{"formula": "Hf2VRu5B2", "sg": "No. 127", "xc": "DFT (r2SCAN)", "unscreened free-carrier plasma energy ħω_p [eV]": 2.76, "lowest principal unscreened plasma frequency [eV]": 2.68, "energy of the lowest plasmon mode [eV]": 23.59, "percentage of solar radiation absorbed by an opaque slab [%]": 45, "T_lum (film thickness 10 nm) [%]": 13, "width of the hyperbolic region [eV]": 0.00}
{"formula": "Y6SbAs2P3", "sg": "No. 12", "xc": "DFT (r2SCAN)", "unscreened free-carrier plasma energy ħω_p [eV]": 1.82, "energy of the lowest plasmon mode [eV]": 16.09, "percentage of solar radiation absorbed by an opaque slab [%]": 63, "T_lum (film thickness 10 nm) [%]": 41, "width of the hyperbolic region [eV]": 0.00, "average interband dielectric loss factor ε″ over the 800–2500 nm band": 7.1}
{"formula": "Ca2Au3ZnGe4", "sg": "No. 115", "xc": "DFT (r2SCAN)", "unscreened free-carrier plasma energy ħω_p [eV]": 4.73, "lowest principal unscreened plasma frequency [eV]": 3.85, "energy of the lowest plasmon mode [eV]": 14.10, "percentage of solar radiation absorbed by an opaque slab [%]": 42, "T_lum (film thickness 10 nm) [%]": 31, "width of the hyperbolic region [eV]": 0.00}
{"formula": "Ca4PdAl3", "sg": "No. 25", "xc": "DFT (r2SCAN)", "unscreened free-carrier plasma energy ħω_p [eV]": 3.53, "lowest principal unscreened plasma frequency [eV]": 1.88, "energy of the lowest plasmon mode [eV]": 11.25, "Q_LSP (−ε′/ε″) at 633 nm": 0.63, "percentage of solar radiation absorbed by an opaque slab [%]": 36, "T_lum (film thickness 10 nm) [%]": 38}